Computed values

As measured, unstrained SiO2 (hexagonal, P3121) has a band gap of 8.9 eV (direct). alpha-quartz silicon dioxide (+1.5% shear strain between [0001] and [11-20]) was studied in MVS, where its calculated bandgap equals 6.97 eV. Within MVS, C8H16N2O8S2 (#2) (at 4.5 GPa) is found to have a calculated bandgap of 3.61 eV. Within DFT-LDA, HfV2SnS8 (#10) (on the lattice of TiV2SnS8) is found to have a magnetic moment per atom of 0.14 μB per atom. Within GGA-PBEsol, Ba2CaB2Se6 (#12) is found to have a formation energy from the elements of -1.14 eV per atom. Within GGA-PBEsol, EuNi2Sb2 (#139) is found to have a lattice constant a of 4.319 Å, a lattice parameter c of 10.62 Å, a ρ_calc of 8.596 g cm⁻³ and a mean nearest-neighbour distance of 2.656 Å. Within GGA-PBEsol, Fe3Pt4Ga (#47) is found to have a modulus of rigidity (Hill average) of 89.49 GPa, a Young's modulus (Voigt–Reuss–Hill average) of 236.8 GPa, a ν_VRH of 0.323, a polycrystalline longitudinal sound velocity of 4.715 km/s, a transverse sound velocity v_t of the polycrystalline aggregate of 2.409 km/s and an elastic-constant Debye temperature T_D of 335.9 K. Within GGA-PBEsol, CuSnSb2 (#122) (at 4.5 GPa) is found to have a volume per atom of 27.1 A^3/atom. BiAs2InSe2Te4 (Pm) (-3% biaxial strain in the (001) plane) was studied in r2SCAN+rVV10 (remark: doubtful: the gap is so narrow that the bands may be crossed or inverted), where its calculated bandgap equals 0.09 eV. Cu2VAlO4 (#164) was studied in MS-PBEl (remark: doubtful: it includes the strain energy of another functional's geometry), where its formation energy from the elements equals -1.80 eV per atom. Within vdW-DF, MgAg2GeSe4 (#5) (remark: doubtful: it includes the strain energy of another functional's geometry) is found to have an energy difference ΔE with respect to the I-42m ordered configuration of -20.20 meV atom⁻¹. Ag2InGaSe4 (#164) was studied in SevenNet-0 (machine-learned potential), where its volume per atom equals 26.4 A^3/atom. Within MACE-MPA-0 (machine-learned potential), TaW2Ti4V2 (C2/m) is found to have a bulk modulus K of 139 GPa. Experimentally, SnCl2 (orthorhombic, Pnma) has a density of 3.95 g/cm³ (298 K). Within r2SCAN+rVV10, tin(II) chloride (SnCl2) (#164) is found to have a ρ_calc of 3.563 g cm⁻³, a mean nearest-neighbour distance of 2.860 Å, a lattice constant a of 4.234 Å, a lattice parameter c of 5.691 Å and a shortest distance between tin and a neighbouring atom of 2.860 Å. Within r2SCAN+rVV10, CuP2MoSe6 (C2) is found to have an electron effective mass of 1.18 m_e. W2MoSiC4 (#156) (P3m1 order with 10% unlike pairs) was studied in DFT-LDA, where its calculated bandgap equals 0.00 eV. Within SCAN, CSe2 (P63/mmc) (at 4 GPa) (remark: doubtful: it includes the strain energy of another functional's geometry) is found to have an enthalpy difference with respect to the P42/mnm structure of 719.6 meV atom⁻¹. MnCu4Hg5 (#123) was studied in GGA-PBEsol, where its formation energy from the elements equals 0.16 eV per atom. Within r²SCAN, Ti4NiRh (P4/mmm) (remark: doubtful: the average over energy may be far from the value at the Fermi level itself, and can even change the other way) is found to have a density of states within about 0.2 eV of the Fermi energy of 0.647 states/eV per atom. Within r²SCAN, BaAl2ZrO6 (#121) is found to have a formation energy from the elements of -3.23 eV per atom. Sr2Fe2Ti4O13 (#12) was studied in r²SCAN, where its maximum site-projected spin moment equals 4.070 μ_B. Within GGA-PBEsol, SrMg2Co4Si4 (#121) (at 5 GPa) is found to have a volume per atom of 14.6 A^3/atom. Ni8Al (#139) was studied in MACE-MPA-0 (machine-learned potential) (remark: without LO-TO splitting), where its highest-frequency Γ mode without LO–TO splitting equals 301 cm⁻¹. CdSnS2 (#47) was studied in r²SCAN, where its density of states within about 0.4 eV of the Fermi energy equals 0.064 states/eV per atom. NbNi7 (#225) was studied in GGA-PBEsol, where its volume per atom equals 11.2 A^3/atom.